Computed values

orthorhombic MgMnSnO4 [Imma, no. 74] by r2SCAN+U -> formation energy -2.3 eV per atom
monoclinic Hf2NiAs [P2_1/m, no. 11] by DFT-r2SCAN -> formation energy -0.9 eV per atom
zero-dimensional perovskite Cs4SnBr6 by r2SCAN+rVV10 -> formation energy -1.7 eV per atom
monoclinic Sr2AlGeAs [P2_1/m, no. 11] by r2SCAN+rVV10 -> formation energy -0.8 eV per atom
CsTlFe2I8 [P-3] by r2SCAN+U+rVV10 -> formation energy -0.6 eV per atom
tetragonal La2IrPt3Si4 [P-4m2, no. 115] by DFT-r2SCAN -> formation energy -1.2 eV per atom
BaSr2Ge4 [Immm] by DFT-r2SCAN -> formation energy -0.6 eV per atom
monoclinic V2Te2O9 [P2_1/c, no. 14] by DFT-r2SCAN -> formation energy -1.8 eV per atom
orthorhombic Y3Co [Pnma, no. 62] by DFT-r2SCAN -> formation energy 0.0 eV per atom
orthorhombic Co2MnS4 [Imma, no. 74] by DFT-r2SCAN -> formation energy -0.7 eV per atom
tetragonal K2AcRu2O7 [I4/mmm, no. 139] by DFT-r2SCAN -> formation energy -2.0 eV per atom
cryolite-type Na3CuF6 [P21/c] by DFT-r2SCAN -> formation energy -2.5 eV per atom
RuS3O9 [Cc] by DFT-r2SCAN -> formation energy -1.1 eV per atom
orthorhombic CaZn2GaGe [Imm2, no. 44] by DFT-r2SCAN -> formation energy -0.4 eV per atom
tetragonal Nb2NiPt9 [P4/mmm, no. 123] by DFT-r2SCAN -> formation energy -0.5 eV per atom
monoclinic Cs2TiCl2F4 [C2/m, no. 12] by r2SCAN+rVV10 -> formation energy -3.1 eV per atom